DFT results

crystal & space group & case & functional & remark & result \\
\hline
Al (aluminum) & Fm-3m & Cd diffusing by the vacancy mechanism, substitutional on the Al site, paired with V_Al & PBEsol on r2SCAN geometries & the same calculation in r2SCAN missed its lab check on differences between solutes & activation energy of diffusion with equilibrium vacancies 1.22 eV; activation energy of diffusion at a fixed vacancy concentration 0.52 eV \\
α-AlF3(01-12) at its fivefold site & - & reaction Al* + 3 F* + 2 PEt3(g) → Al vacancy + AlF3(PEt3)2(g) at a top Al atom (originally bonded to 5 F), 1.92 nm² cell & HSE06-D3(BJ)//r2SCAN+rVV10 & not checked against measurements & overall reaction energy per atom removed 2.81 eV \\
4H-silicon carbide & - & O–Si complex (O_C–Si_C), 4H polytype, charge +1, spin 1/2, on the hexagonal site of C and the quasi-cubic site of C, about Cs symmetry, nucleus: O with 3 Si at 1.78 to 1.81 Å, part of the defect, 2.7 Å from the atom with the most spin & r2SCAN on HSE06 geometries & this charge is never the stable one; in a test radical the isotropic part was over 25% off the all-electron value & isotropic ¹⁷O hyperfine coupling a -141 MHz; axial ¹⁷O hyperfine coupling b (A∥ = a + 2b) -9.01 MHz \\
decomposition of *SiCl2N(CH3)2 to *N(CH3)2 and *SiCl2 over ScSi(010) terminated by both Sc and Si (lattice constants c < a < b) & - & - & r2SCAN+rVV10//rev-vdW-DF2 & the same calculation in rev-vdW-DF2 missed its lab check; further bonds break past the saddle & activation barrier from the adsorbed reactant 0.98 eV \\
α-quartz SiO2(10-10) with 7.6 vicinal silanols per nm² & - & surface O atom (bonded to Si, and to W of the adsorbate; 0.1 Å above the adsorbate-free surface's top heavy atom) beside the adsorbed product of the step O-H* + WF6 → O-WF5* + HF, coverage 0.76 per nm² & r2SCAN on r2SCAN+rVV10 geometries & the product may have lower forms & Bader charge of O (ground state) -1.27 e; Bader charge of O (with the core hole, counting its charge) -0.78 e \\
ZrSi2 (zirconium disilicide) & Cmcm & freestanding 3.96 nm (010) film, 26 atomic layers thick, terminated on each side by Si 2.14 Å above the next Zr plane before relaxation, current in the [100] direction at 300 K & DFT-r2SCAN & not checked against measurements & ballistic conductance per width (Fermi level shifted by -0.2 eV) 16.9 G₀/nm; ballistic conductance per width (Fermi level shifted by -0.1 eV) 16.4 G₀/nm; ballistic conductance per width (Fermi level shifted by +0.1 eV) 18.1 G₀/nm; ballistic conductance per width (Fermi level shifted by +0.2 eV) 20.1 G₀/nm \\
Mo2C (dimolybdenum carbide) & Pbcn & C-site Ge (Ge_C) & optB86b-vdW on r2SCAN geometries & not checked against measurements & solution energy (against bulk Ge and diamond) 4.28 eV \\
amorphous In-Ga-Zn oxide (In:Ga:Zn = 3:2:1) & - & Ga atom (bonded to 4 O; to 5 O without the defect; 2.90 Å from the defect) at interstitial H (charge +1; as a hydroxyl; nearest metals Ga at 2.5 Å, In at 2.6 Å, In at 2.7 Å, In at 2.8 Å and In at 2.8 Å) & DFT-r2SCAN & not checked against measurements; a learned potential made the glass; without the cell's charged background, about 0.2 eV higher per unit of positive charge; with the core hole its sign may differ & initial-state Ga 1s binding-energy shift (relative to its element's mean in the defect-free film) 0.23 eV; initial-state Ga 1s binding-energy shift (relative to the same atom without the defect) 0.12 eV \\
Hf (hafnium) & P6_3/mmc & Si diffusing by the vacancy mechanism, substitutional on the Hf site, paired with V_Hf & DFT-r2SCAN & - & magnetic moment of Si (at the transition state) 0 μB; relaxation volume (at the transition state) -13.8 Å³; shortest Si-Hf distance (at the transition state) 2.70 Å \\
InAs (110) surface, no adsorbates & - & etch step (*As)2(*AsF)InF → the surface without it + InF(g) (InF leaving; once the site has reacted with 1 F2), A = 1.57 nm² per surface cell & rev-vdW-DF2//r2SCAN+rVV10 & not checked against measurements; a higher saddle may lie on the way; a spin crossing wasn't calculated; it's only for a move to another site; its electronic state is in doubt; the saddle may be that of another motion & activation barrier 1.33 eV; reverse barrier (from the adsorbed products) 1.03 eV \\
bare, unpassivated (001) surface of the monoclinic polymorph of HfO2 & - & O atom (bonded to Ru, and to 2 Hf of the surface; one of 2 alike) of intact adsorbed RuO4, adsorbed at an areal density of 0.95/nm² & HSE06 ΔSCF on r2SCAN+rVV10 geometries & its lab check passed, but had no case like this; the surface is metastable, as it has a lower form; a bond of the surface opens & core-level O 1s binding energy (from the vacuum level of the adsorbate-free surface, calibrated to one measured line) 536.61 eV; core-level O 1s binding-energy shift (relative to the substrate's own line) 0.56 eV \\
w-aluminum nitride & - & B–Mg complex (B_Al–Mg_Al), charge 0, spin 1/2, about Cs symmetry, nucleus: Mg with 4 N at 2.02 to 2.12 Å, part of the defect, 3.08 Å from the atom with the most spin & DD-PBE0 on HSE06 geometries & the isotropic part lacks core polarization & isotropic ²⁵Mg hyperfine coupling a -0.01 MHz; axial ²⁵Mg hyperfine coupling b (A∥ = a + 2b) -0.11 MHz \\